the reaction CH2C(C)C(C)CH2O* → CH2C(C)C(C)CHO* + H* on Ru(0001)
functional: harmonic transition-state theory on rev-vdW-DF2
remark: this method missed its lab check on barriers
log10 of the forward rate coefficient in s⁻¹ at 200 °C: 5.0
log10 of the forward rate coefficient in s⁻¹ at 300 °C: 6.4
log10 of the forward rate coefficient in s⁻¹ at 400 °C: 7.5
log10(k<sub>rev</sub>/s⁻¹) at 300 °C, per site at unit coverages: 2.7

reaction N2H4* → 2 NH2* on Mo(110) precovered with 1.7 PhEt per nm², 1.75 nm² cell, PhEt: ethylbenzene
functional: harmonic transition-state theory on rev-vdW-DF2
remark: this method missed its lab check on clean surfaces' barriers; the search may have missed a lower arrangement of the layer
log10 of the forward rate coefficient in s⁻¹ at 200 °C: 10.8
log10 of the forward rate coefficient in s⁻¹ at 300 °C: 11.3
log10 of the forward rate coefficient in s⁻¹ at 400 °C: 11.6
log10(k<sub>rev</sub>/s⁻¹) at 300 °C, per site at unit coverages: -14.0